According to DFT (LDA), monoclinic ordered MoSe0.5Te1.5 [Pm] (biaxial ε∥ = -1%, (001) plane) has a density of electronic states g(E) within roughly 0.4 eV on either side of the Fermi level of 0.333 states/eV per atom, a strain energy per atom of 2.514 meV atom⁻¹ and an average in-plane normal stress (+ tensile, − compressive) of -1.717 GPa.

At the PBE+D3(BJ) level, hexagonal ordered MoS0.5Se1.5 [P-6m2] (biaxial ε∥ = -1.5%, (0001) plane) shows a hole effective mass mh* harmonically averaged over directions of 1.337 m_e, a strain energy per atom of 6.783 meV atom⁻¹ and an average in-plane normal stress (+ tensile, − compressive) of -3.729 GPa.